Relaxed structures from a DFT study of V on Si's site near the interface of SiO2 on the polar faces of 4H-SiC

They can include metastable forms and reference structures, such as a clean host or a free molecule. Learned potentials proposed many of the starting structures, and made any amorphous part.

A periodic cell (C91H8O63Si119V, charge -1), relaxed in r2SCAN:
282
Lattice="11.0972 0 0 -0.4268 11.089 0 -0.8096 0.6209 25.9901" pbc="T T T"
C 4.024 4.572 0.511
C 3.131 7.654 0.62
C 8.363 9.089 0.633
C 7.966 1.114 0.715
C 4.954 1.628 0.702
C 0.911 5.4 0.731
C 10.861 0.212 0.777
C 1.872 2.423 0.771
C 9.991 3.136 0.845
C 7.007 3.922 0.842
C 5.957 6.79 0.79
C 0.194 8.355 0.829
C 5.313 9.808 0.759
C 2.321 10.603 0.755
C 9.178 6.078 0.901
Si 2.721 5.871 1.144
V 7.851 7.29 1.103
Si 7.068 10.336 1.181
Si 3.614 2.88 1.255
Si 1.888 8.861 1.347
Si 1.458 0.709 1.388
Si 6.6 2.198 1.395
Si 0.586 3.65 1.368
Si 8.716 4.386 1.431
Si 5.667 5.09 1.364
Si 4.824 8.102 1.363
Si 10.007 9.575 1.364
Si 4.044 11.044 1.373
Si 9.632 1.433 1.49
Si -0.268 6.659 1.454
C 2.737 5.863 3.12
C 7.035 10.338 3.148
C 3.611 2.906 3.185
C 5.698 5.112 3.248
C 7.845 7.354 3.196
C 4.848 8.101 3.24
C 1.898 8.837 3.242
C 1.466 0.698 3.272
C 9.589 1.425 3.334
C 6.588 2.172 3.273
C 0.612 3.653 3.26
C 8.716 4.381 3.303
C -0.244 6.618 3.309
C 9.995 9.564 3.256
C 4.031 11.045 3.254
Si 2.331 4.147 3.822
Si 7.424 5.633 3.846
Si 4.429 6.361 3.833
Si 1.48 7.1 3.846
Si 6.585 8.595 3.798
Si 6.173 0.44 3.854
Si 3.179 1.192 3.867
Si 0.201 1.93 3.913
Si 8.291 2.661 3.91
Si 5.296 3.395 3.876
Si 10.429 4.882 3.895
Si 9.547 7.839 3.865
Si 3.592 9.329 3.884
Si 0.607 10.054 3.882
Si 8.716 10.783 3.881
C 2.335 4.144 5.742
C 4.439 6.362 5.741
C 6.578 8.589 5.727
C 6.164 0.43 5.757
C 3.178 1.187 5.773
C 0.193 1.92 5.797
C 8.288 2.65 5.791
C 5.302 3.392 5.772
C 10.434 4.872 5.78
C 7.428 5.62 5.753
C 1.484 7.093 5.752
C 9.568 7.834 5.767
C 3.595 9.323 5.777
C 0.612 10.05 5.782
C 8.712 10.777 5.775
Si 1.472 0.687 6.405
Si 9.57 1.413 6.388
Si 6.578 2.149 6.387
Si 3.602 2.908 6.397
Si 0.63 3.65 6.383
Si 8.716 4.384 6.375
Si 5.72 5.129 6.366
Si 2.751 5.863 6.386
Si -0.231 6.604 6.366
Si 7.851 7.352 6.357
Si 4.878 8.087 6.37
Si 1.896 8.816 6.394
Si 9.997 9.552 6.394
Si 7.007 10.292 6.391
Si 4.031 11.042 6.396
C 7.853 7.348 8.243
C 1.471 0.685 8.301
C 9.571 1.404 8.266
C 6.574 2.138 8.274
C 3.604 2.899 8.299
C 0.636 3.643 8.268
C 8.722 4.373 8.259
C 5.718 5.125 8.255
C 2.75 5.856 8.29
C -0.223 6.599 8.252
C 4.88 8.078 8.273
C 1.898 8.811 8.289
C 10.003 9.551 8.287
C 7.008 10.293 8.292
C 4.029 11.035 8.298
Si 6.985 3.87 8.846
Si 9.153 6.129 8.832
Si 7.868 0.929 8.922
Si 4.875 1.664 8.948
Si 1.9 2.414 8.933
Si 10.031 3.12 8.857
Si 4.025 4.622 8.925
Si 1.043 5.361 8.915
Si 6.157 6.845 8.894
Si 3.181 7.579 8.921
Si 0.188 8.315 8.906
Si 8.29 9.058 8.906
Si 5.303 9.796 8.926
Si 2.324 10.536 8.921
Si -0.672 11.279 8.914
C 10.044 3.101 10.723
C 6.978 3.855 10.701
C 9.155 6.126 10.685
C 7.873 0.928 10.837
C 1.9 2.417 10.842
C 4.031 4.617 10.836
C 1.045 5.351 10.83
C 6.16 6.836 10.795
C 3.187 7.575 10.832
C 0.187 8.303 10.801
C 8.291 9.051 10.805
C 5.305 9.79 10.835
C 2.32 10.531 10.812
C -0.674 11.281 10.811
C 4.874 1.657 10.88
Si 8.726 4.361 11.115
Si 1.466 0.681 11.42
Si 5.765 5.099 11.401
Si -0.264 6.568 11.407
Si 7.876 7.305 11.397
Si 1.891 8.805 11.429
Si 10.007 9.549 11.408
Si 7.018 10.283 11.448
Si 9.581 1.431 11.466
Si 6.6 2.168 11.463
Si 3.595 2.907 11.51
Si 0.597 3.628 11.466
Si 2.757 5.851 11.465
Si 4.896 8.066 11.472
Si 4.015 11.002 11.486
C 8.733 4.338 12.841
C 1.473 0.677 13.278
C 5.81 5.08 13.284
C -0.289 6.534 13.31
C 7.897 7.27 13.295
C 1.874 8.797 13.306
C 10.012 9.559 13.28
C 7.02 10.274 13.336
C 6.615 2.172 13.401
C 0.559 3.626 13.423
C 2.777 5.86 13.375
C 4.915 8.053 13.416
C 4.014 10.978 13.408
C 9.58 1.45 13.453
C 3.578 2.92 13.475
Si 7.631 5.439 13.814
Si 8.351 2.879 13.901
Si 10.19 4.794 13.867
Si 4.55 6.298 13.938
Si 1.415 7.074 13.911
Si 9.592 7.813 13.859
Si 0.614 10.044 13.897
Si 6.166 0.416 13.967
Si 3.16 1.145 13.973
Si 0.224 1.873 14.008
Si 5.343 3.41 13.976
Si 6.658 8.523 13.974
Si 3.554 9.212 14.046
Si 8.724 10.772 13.953
Si 2.242 4.193 14.054
C 8.714 4.409 15.167
H 1.252 7.149 15.358
O 9.536 7.935 15.491
O 0.669 10.207 15.544
O 2.96 1.019 15.605
O 5.509 3.618 15.609
O 4.789 6.16 15.568
O 6.982 8.546 15.608
O 8.726 10.499 15.587
O 5.636 11.453 15.58
O 0.439 1.658 15.668
O 1.988 4.467 15.672
O 3.335 8.923 15.665
Si 1.536 0.535 16.237
Si 8.478 8.985 16.151
H 8.693 4.447 16.253
Si 5.184 4.908 16.534
Si 6.238 0.665 17.14
H 10.41 1.727 17.073
Si 2.392 5.11 17.113
O 2.429 6.727 17.105
Si 3.086 8.215 17.123
O 7.462 1.699 17.299
O 3.878 4.559 17.418
O 4.898 1.368 17.723
O 6.273 5.268 17.666
O 8.741 8.896 17.718
O 4.546 8.123 17.8
O 1.231 11.477 17.832
O 10.029 1.462 17.922
O 6.101 10.326 17.862
O 2.105 9.082 18.069
O 1.501 4.54 18.334
Si 8.616 2.059 18.374
O 8.695 3.684 18.493
O 8.931 6.389 18.675
Si 5.584 9.006 18.657
Si 8.394 7.901 18.944
Si 1.479 10.295 18.945
Si 4.558 2.142 19.107
O 6.782 8.004 19.078
O 2.987 2.502 19.166
Si 5.881 4.98 19.257
O 5.478 3.423 19.363
Si 8.698 4.982 19.466
Si 1.889 3.587 19.611
O 0.052 9.974 19.613
O 8.192 1.326 19.752
H 4.837 5.867 19.756
O 4.849 9.517 19.985
O 0.523 2.878 20.113
O 7.231 5.144 20.137
O 2.498 10.629 20.18
O 4.963 1.118 20.275
O 9.095 8.462 20.269
O 9.81 4.741 20.598
Si 4.053 10.728 20.687
Si -0.966 9.578 20.811
O 2.5 4.438 20.869
Si -0.504 3.471 21.24
Si 8.678 1.038 21.27
O 9.247 10.839 21.315
O 9.556 2.337 21.699
O 1.26 6.542 21.697
O -0.096 8.882 21.985
O 7.338 0.884 22.175
Si 1.701 5.045 22.157
O 4.498 10.644 22.232
O 0.433 4.052 22.427
Si 0.326 7.471 22.656
O -0.938 6.525 22.989
Si 5.755 11.252 23.096
O 2.512 5.138 23.549
O 6.488 10.072 23.88
O 1.252 7.757 23.962
O 5.42 1.153 24.148
O 4.422 3.576 24.278
O 4.928 5.984 24.302
O 3.927 8.295 24.292
O 2.16 10.091 24.284
O 0.02 11.666 24.323
O 2.812 1.556 24.354
O 9.693 2.341 24.372
O 8.573 4.927 24.37
Si 9.416 6.43 24.447
O 8.925 8.043 24.449
O 8.805 10.605 24.372
Si 3.701 4.977 24.633
Si 7.743 9.298 24.7
Si 4.276 2.076 24.82
O 6.653 7.925 24.773
Si 2.393 8.569 24.751
Si 10.042 0.806 24.892
Si 5.149 7.447 24.943
Si 1.493 11.41 24.894
Si 8.711 3.432 25.098
O 7.39 2.355 25.344
O -0.309 6.059 25.332
H 1 3.042 25.663
H 6.222 4.544 25.739
H -0.645 8.919 25.725
H 4.435 10.404 25.655

A periodic cell (C91H8O63Si119V, charge -3, net moment 2 μB), relaxed in r2SCAN:
282
Lattice="11.0972 0 0 -0.4268 11.089 0 -0.8096 0.6209 25.9901" pbc="T T T"
C 4.062 4.607 0.503
C 3.152 7.634 0.621
C 8.29 9.188 0.65
C 4.935 1.631 0.65
C 1.021 5.291 0.742
C 6.013 6.831 0.656
C 10.869 0.088 0.77
C 7.95 1.062 0.76
C 1.893 2.37 0.769
C 10.034 3.004 0.79
C 7.034 3.895 0.788
C 9.307 5.925 0.787
C 0.18 8.278 0.797
C 5.298 9.819 0.791
C 2.318 10.559 0.764
Si 3.625 2.891 1.234
Si 2.777 5.849 1.163
Si 5.736 5.142 1.295
V 7.909 7.284 1.292
Si 4.877 8.076 1.335
Si 1.88 8.812 1.333
Si 7.035 10.331 1.277
Si 1.456 0.654 1.381
Si 6.596 2.191 1.357
Si 0.613 3.572 1.385
Si 8.759 4.287 1.387
Si -0.223 6.569 1.434
Si 9.947 9.458 1.381
Si 4.033 11.037 1.364
Si 9.643 1.332 1.497
C 2.759 5.838 3.128
C 6.591 2.147 3.247
C 3.619 2.893 3.169
C 5.728 5.104 3.204
C 4.87 8.07 3.225
C 1.899 8.799 3.231
C 7.029 10.307 3.208
C 4.034 11.032 3.247
C 1.469 0.661 3.265
C 9.6 1.376 3.337
C 0.618 3.601 3.267
C 8.737 4.343 3.27
C -0.217 6.558 3.294
C 9.996 9.519 3.271
C 7.863 7.306 3.37
Si 5.311 3.389 3.841
Si 2.339 4.124 3.817
Si 4.458 6.339 3.822
Si 1.491 7.061 3.845
Si 6.602 8.545 3.838
Si 6.174 0.422 3.864
Si 3.183 1.173 3.851
Si 0.207 1.886 3.916
Si 8.301 2.627 3.89
Si 10.443 4.842 3.889
Si 7.442 5.604 3.867
Si 9.558 7.787 3.862
Si 3.604 9.297 3.86
Si 0.606 10.018 3.875
Si 8.725 10.738 3.903
C 2.341 4.12 5.741
C 4.459 6.337 5.74
C 6.167 0.418 5.765
C 3.183 1.169 5.761
C 0.2 1.892 5.8
C 8.299 2.623 5.781
C 5.311 3.375 5.751
C 10.44 4.844 5.781
C 7.441 5.571 5.777
C 1.495 7.068 5.753
C 9.602 7.805 5.785
C 6.581 8.57 5.763
C 3.604 9.301 5.765
C 0.624 10.025 5.777
C 8.724 10.749 5.794
Si 1.481 0.661 6.398
Si 9.579 1.39 6.395
Si 6.586 2.137 6.384
Si 3.613 2.887 6.383
Si 0.633 3.624 6.388
Si 8.726 4.353 6.389
Si 5.735 5.102 6.373
Si 2.764 5.841 6.379
Si -0.22 6.577 6.377
Si 7.872 7.321 6.352
Si 4.886 8.066 6.373
Si 1.906 8.793 6.387
Si 10.014 9.519 6.399
Si 7.012 10.273 6.4
Si 4.036 11.023 6.389
C 1.48 0.664 8.291
C 9.58 1.396 8.279
C 6.584 2.132 8.277
C 3.613 2.88 8.287
C 0.637 3.622 8.277
C 8.732 4.353 8.274
C 5.726 5.104 8.266
C 2.755 5.838 8.282
C -0.218 6.573 8.265
C 7.866 7.326 8.251
C 4.881 8.062 8.274
C 1.903 8.792 8.287
C 10.014 9.533 8.29
C 7.013 10.283 8.296
C 4.034 11.02 8.294
Si 7.874 0.918 8.926
Si 4.888 1.652 8.947
Si 1.911 2.393 8.923
Si 10.027 3.115 8.893
Si 7.004 3.86 8.873
Si 4.027 4.604 8.917
Si 1.049 5.344 8.919
Si 9.158 6.101 8.859
Si 6.163 6.831 8.891
Si 3.186 7.562 8.918
Si 0.193 8.292 8.911
Si 8.297 9.047 8.901
Si 5.309 9.782 8.923
Si 2.331 10.518 8.917
Si -0.661 11.261 8.911
C 6.993 3.854 10.736
C 9.152 6.107 10.722
C 7.878 0.924 10.834
C 1.913 2.396 10.823
C 10.032 3.111 10.771
C 4.022 4.604 10.815
C 1.047 5.34 10.826
C 6.158 6.834 10.786
C 3.188 7.564 10.826
C 0.19 8.282 10.808
C 8.296 9.055 10.79
C 5.308 9.784 10.83
C 2.328 10.518 10.81
C -0.66 11.267 10.798
C 4.891 1.651 10.883
Si 8.715 4.368 11.257
Si 1.473 0.67 11.417
Si 5.75 5.097 11.391
Si -0.264 6.544 11.437
Si 7.873 7.315 11.392
Si 1.893 8.793 11.425
Si 10.012 9.537 11.401
Si 7.021 10.283 11.44
Si 9.592 1.411 11.462
Si 6.621 2.167 11.491
Si 3.602 2.897 11.5
Si 0.619 3.613 11.461
Si 2.755 5.84 11.454
Si 4.896 8.06 11.463
Si 4.023 10.997 11.483
C 8.684 4.39 13.015
C 5.749 5.093 13.239
C 1.478 0.671 13.277
C -0.291 6.505 13.348
C 7.879 7.329 13.255
C 1.876 8.792 13.301
C 10.019 9.539 13.274
C 7.014 10.292 13.329
C 9.601 1.409 13.39
C 6.648 2.177 13.433
C 0.613 3.609 13.367
C 2.764 5.862 13.36
C 4.907 8.06 13.408
C 4.02 10.979 13.406
C 3.597 2.913 13.466
Si 7.513 5.548 13.888
Si 4.522 6.302 13.913
Si 1.407 7.069 13.907
Si 9.58 7.794 13.857
Si 0.615 10.039 13.886
Si 8.736 10.767 13.915
Si 6.171 0.437 13.968
Si 3.164 1.144 13.96
Si 0.212 1.885 13.997
Si 8.457 2.841 14.009
Si 5.364 3.421 13.962
Si 2.258 4.183 14.022
Si 10.242 4.703 13.963
Si 6.651 8.548 13.955
Si 3.552 9.219 14.031
C 9.348 3.819 15.334
H 1.278 7.16 15.356
O 9.516 7.949 15.492
O 0.678 10.191 15.541
O 6.047 0.397 15.591
O 2.969 1.012 15.599
O 5.5 3.632 15.601
O 4.737 6.176 15.553
O 6.962 8.59 15.598
O 8.731 10.525 15.56
O 0.439 1.637 15.659
O 2.009 4.468 15.652
O 3.325 8.948 15.66
Si 8.465 9.015 16.123
Si 1.538 0.53 16.212
H 9.659 3.615 16.347
Si 5.204 4.94 16.503
Si 6.199 0.741 17.14
H 10.364 1.718 17.056
Si 2.412 5.123 17.083
O 2.43 6.743 17.109
Si 3.07 8.236 17.105
O 7.424 1.771 17.324
O 3.897 4.581 17.411
O 4.859 1.465 17.717
O 6.267 5.312 17.662
O 8.72 8.967 17.699
O 4.53 8.164 17.788
O 1.222 11.494 17.819
O 10.001 1.526 17.935
O 6.043 10.409 17.891
O 2.087 9.094 18.073
O 1.507 4.576 18.313
Si 8.591 2.142 18.376
O 8.695 3.758 18.55
Si 5.552 9.06 18.644
O 8.93 6.485 18.703
Si 8.369 7.99 18.933
Si 1.464 10.319 18.932
Si 4.544 2.218 19.119
O 6.757 8.067 19.059
Si 5.865 5.044 19.244
O 2.981 2.596 19.271
O 5.48 3.483 19.4
Si 8.68 5.077 19.484
Si 1.876 3.706 19.643
O 0.047 10.008 19.635
H 4.81 5.926 19.735
O 8.159 1.423 19.762
O 4.809 9.533 19.985
O 7.205 5.238 20.137
O 4.966 1.15 20.246
O 0.512 3.009 20.174
O 2.48 10.679 20.163
O 9.026 8.595 20.265
O 9.788 4.88 20.639
Si 4.035 10.768 20.661
Si 10.081 9.686 20.815
O 2.437 4.644 20.867
Si 8.659 1.163 21.273
Si -0.526 3.611 21.284
O 9.252 10.987 21.303
O 9.514 2.478 21.701
O 1.074 6.697 21.731
O -0.234 9.003 22.051
O 7.324 0.95 22.176
Si 1.662 5.246 22.174
O 4.487 10.698 22.205
O 0.415 4.215 22.474
Si 0.208 7.622 22.751
Si 5.603 11.54 23.054
O 10.001 6.747 23.175
O 2.529 5.496 23.505
O 5.209 1.589 23.814
O 1.149 7.923 24.026
O 8.894 4.413 24.083
O 4.097 3.697 24.214
O 3.915 8.188 24.205
O 6.143 10.643 24.246
O 9.755 1.992 24.305
O 5.065 5.994 24.271
O 6.659 8.257 24.33
O 2.38 10.122 24.328
O 8.708 10.369 24.269
O 0.001 11.227 24.331
O 2.621 1.579 24.369
Si 9.626 5.843 24.468
Si 3.683 5.175 24.621
Si 4.071 2.207 24.765
Si 5.28 7.515 24.837
Si 2.444 8.566 24.77
Si 7.307 9.707 24.851
Si 1.495 11.317 24.92
Si 9.627 11.591 24.9
Si 8.815 3.093 25.06
O 7.443 2.139 25.333
O -0.062 5.664 25.289
O 8.552 6.706 25.309
H 0.995 3.007 25.664
H 6.259 4.504 25.683
H -0.651 8.85 25.692
H 4.464 10.45 25.688

A periodic cell (C91H8O63Si119V, charge -4, net moment 1 μB), relaxed in r2SCAN:
282
Lattice="11.0972 0 0 -0.4268 11.089 0 -0.8096 0.6209 25.9901" pbc="T T T"
C 4.018 4.638 0.499
C 0.984 5.287 0.64
C 3.11 7.668 0.617
C 4.901 1.651 0.674
C 5.972 6.858 0.697
C 8.281 9.209 0.7
C 10.826 0.189 0.783
C 7.915 1.113 0.766
C 1.849 2.41 0.787
C 9.966 3.093 0.845
C 6.966 3.91 0.827
C 0.152 8.421 0.781
C 5.272 9.847 0.8
C 2.287 10.601 0.767
Si 10.718 6.623 0.918
C 9.016 6.03 1.102
Si 3.584 2.922 1.243
Si 2.712 5.879 1.163
Si 5.683 5.158 1.324
V 7.82 7.324 1.273
Si 7.007 10.377 1.295
Si 1.427 0.705 1.399
Si 6.549 2.212 1.392
Si 0.565 3.629 1.394
Si 4.818 8.11 1.355
Si 1.844 8.857 1.354
Si 9.95 9.574 1.404
Si 3.999 11.066 1.381
Si 9.594 1.412 1.523
Si 8.664 4.339 1.468
C 2.72 5.87 3.121
C 3.586 2.924 3.175
C 5.687 5.137 3.222
C -0.255 6.598 3.196
C 4.832 8.104 3.238
C 1.869 8.834 3.238
C 6.992 10.347 3.218
C 1.432 0.697 3.277
C 6.552 2.173 3.273
C 0.582 3.642 3.271
C 8.684 4.344 3.335
C 7.828 7.356 3.339
C 9.963 9.557 3.277
C 3.996 11.059 3.259
C 9.561 1.41 3.358
Si 2.299 4.158 3.822
Si 4.41 6.369 3.834
Si 1.412 7.083 3.807
Si 6.131 0.452 3.886
Si 3.147 1.205 3.866
Si 0.17 1.931 3.931
Si 8.261 2.65 3.938
Si 5.273 3.418 3.864
Si 10.408 4.914 3.863
Si 7.413 5.637 3.874
Si 9.559 7.794 3.852
Si 6.567 8.585 3.853
Si 3.562 9.326 3.88
Si 0.578 10.047 3.886
Si 8.69 10.77 3.919
C 2.304 4.148 5.741
C 4.42 6.365 5.743
C 1.456 7.096 5.739
C 6.129 0.442 5.778
C 3.148 1.196 5.767
C 0.163 1.921 5.808
C 8.258 2.641 5.814
C 5.275 3.403 5.764
C 10.405 4.875 5.773
C 7.403 5.606 5.78
C 9.562 7.829 5.774
C 6.546 8.596 5.766
C 3.568 9.328 5.774
C 0.588 10.053 5.78
C 8.688 10.777 5.802
Si 1.444 0.689 6.408
Si 9.545 1.416 6.418
Si 6.548 2.162 6.408
Si 3.574 2.917 6.395
Si 0.593 3.658 6.393
Si 8.695 4.383 6.394
Si 5.7 5.132 6.384
Si 2.721 5.873 6.38
Si -0.255 6.602 6.374
Si 7.84 7.347 6.365
Si 4.849 8.091 6.383
Si 1.867 8.813 6.392
Si 9.978 9.542 6.403
Si 6.977 10.299 6.413
Si 3.997 11.048 6.405
C 1.446 0.688 8.29
C 9.549 1.419 8.291
C 6.548 2.157 8.288
C 3.577 2.903 8.287
C 0.601 3.646 8.28
C 8.698 4.379 8.275
C 5.694 5.128 8.269
C 2.721 5.865 8.276
C -0.255 6.599 8.263
C 7.835 7.35 8.255
C 4.849 8.085 8.274
C 1.868 8.817 8.287
C 9.982 9.556 8.287
C 6.98 10.305 8.297
C 3.997 11.044 8.3
Si 7.84 0.94 8.935
Si 1.875 2.413 8.931
Si 9.99 3.144 8.912
Si 6.975 3.886 8.888
Si 3.991 4.628 8.92
Si 1.015 5.37 8.92
Si 9.125 6.121 8.874
Si 6.132 6.854 8.9
Si 3.151 7.586 8.922
Si 0.16 8.314 8.917
Si 8.268 9.069 8.909
Si 5.274 9.805 8.929
Si 2.291 10.545 8.935
Si -0.689 11.283 8.923
Si 4.851 1.675 8.957
C 6.966 3.875 10.748
C 9.12 6.124 10.735
C 7.847 0.941 10.826
C 1.883 2.41 10.818
C 9.995 3.138 10.788
C 3.989 4.624 10.806
C 1.017 5.364 10.815
C 6.127 6.854 10.785
C 3.157 7.589 10.822
C 0.16 8.303 10.808
C 8.269 9.073 10.787
C 5.276 9.804 10.826
C 2.287 10.547 10.823
C -0.685 11.283 10.798
C 4.857 1.669 10.879
Si 8.675 4.396 11.316
Si 5.719 5.118 11.403
Si 2.724 5.862 11.45
Si -0.292 6.564 11.437
Si 7.839 7.331 11.41
Si 1.863 8.818 11.434
Si 9.985 9.558 11.409
Si 6.993 10.299 11.436
Si 1.426 0.704 11.48
Si 9.569 1.421 11.464
Si 6.59 2.181 11.487
Si 3.568 2.915 11.498
Si 0.6 3.629 11.459
Si 4.868 8.08 11.464
Si 3.988 11.015 11.487
C 8.646 4.412 13.086
C 5.711 5.108 13.228
C 1.411 0.723 13.334
C 9.55 1.393 13.345
C 0.623 3.656 13.32
C 2.739 5.888 13.349
C -0.317 6.534 13.344
C 7.846 7.346 13.253
C 1.849 8.813 13.305
C 9.996 9.552 13.276
C 6.986 10.3 13.316
C 6.605 2.184 13.418
C 3.571 2.923 13.446
C 4.881 8.078 13.401
C 3.99 10.994 13.4
Si 9.543 7.811 13.847
Si 6.142 0.44 13.948
Si 5.328 3.437 13.941
Si 10.266 4.718 13.926
Si 4.496 6.316 13.896
Si 1.382 7.091 13.904
Si 6.629 8.56 13.947
Si 0.591 10.084 13.895
Si 8.71 10.778 13.897
Si 3.108 1.159 13.953
Si 8.424 2.797 13.97
Si 2.25 4.197 13.991
Si 3.528 9.234 14.027
Si 7.446 5.582 14.06
Si -0.011 2.096 14.246
C 9.772 3.385 15.198
H 1.258 7.161 15.355
O 4.697 6.194 15.539
O 9.5 7.961 15.484
O 8.712 10.538 15.55
O 3.015 0.989 15.601
O 5.461 3.608 15.582
O 2.054 4.445 15.635
O 6.941 8.616 15.595
O 0.707 10.151 15.56
O 5.647 11.451 15.572
O 3.334 8.948 15.666
O 0.486 1.578 15.811
Si 8.449 9.026 16.108
Si 1.606 0.477 16.232
H 9.812 3.447 16.276
Si 5.282 4.968 16.446
Si 6.253 0.683 17.116
Si 2.481 5.103 17.052
O 2.44 6.722 17.093
Si 3.1 8.203 17.095
H 10.494 1.594 17.166
O 7.485 1.7 17.313
O 3.977 4.615 17.402
O 6.33 5.303 17.64
O 4.921 1.404 17.701
O 8.722 8.957 17.687
O 4.564 8.124 17.779
O 1.329 11.437 17.841
O 6.092 10.356 17.879
O 10.046 1.425 18.018
O 2.137 9.029 18.113
O 1.573 4.531 18.276
Si 8.639 2.089 18.369
O 8.75 3.715 18.457
Si 5.593 9.01 18.631
O 8.979 6.449 18.662
Si 8.405 7.95 18.901
Si 1.526 10.269 18.949
Si 4.61 2.169 19.087
O 6.794 8.015 19.059
O 3.045 2.527 19.208
Si 5.916 5.003 19.207
O 5.534 3.44 19.367
Si 8.735 5.023 19.411
Si 1.954 3.642 19.58
O 0.089 9.989 19.63
H 4.881 5.883 19.741
O 8.167 1.444 19.788
O 4.867 9.496 19.982
O 0.596 2.938 20.119
O 7.272 5.17 20.093
O 5.015 1.113 20.236
O 9.079 8.541 20.237
O 2.528 10.622 20.198
O 9.855 4.794 20.549
Si 4.091 10.731 20.656
O 2.551 4.557 20.807
Si -0.979 9.642 20.79
Si -0.441 3.554 21.217
Si 8.703 1.137 21.276
O 9.258 10.925 21.29
O 1.307 6.697 21.61
O 9.619 2.418 21.697
O -0.168 8.95 22.012
Si 1.773 5.203 22.084
O 7.378 0.941 22.215
O 4.545 10.676 22.203
O 0.512 4.187 22.38
Si 0.359 7.555 22.625
O -0.849 6.51 22.907
Si 5.641 11.52 23.069
O 2.6 5.425 23.446
O 5.224 1.543 23.849
O 1.244 7.847 23.951
O 8.823 4.639 24.216
O 9.705 2.155 24.346
O 4.214 3.709 24.27
O 5.052 6.045 24.293
O 3.958 8.292 24.255
O 2.276 10.138 24.312
O 8.697 10.485 24.312
O 6.151 10.587 24.254
O -0.033 11.402 24.331
O 2.647 1.613 24.372
Si 9.88 5.923 24.375
O 6.742 8.214 24.445
Si 3.696 5.173 24.624
Si 4.102 2.212 24.789
Si 2.438 8.592 24.76
Si 10.018 0.652 24.914
Si 5.289 7.547 24.874
Si 7.351 9.717 24.888
Si 1.463 11.378 24.922
Si 8.759 3.251 25.11
O 0.125 5.41 25.212
O 9.505 7.249 25.163
O 7.404 2.234 25.349
H 0.954 3.048 25.684
H 6.221 4.523 25.725
H -0.638 9.185 25.685
H 4.436 10.473 25.697
